Computed values

crystal; space group; functional; width of the transparency window above the lowest plasmon [eV]; width of the energy window where the principal components of Re ε differ in sign [eV]; chroma √(a*² + b*²); color coordinate L*; a*; b* value
Na2Sr2Hg; P4/mmm; r²SCAN; 0.00; 0.00; 5; 88; 1; 5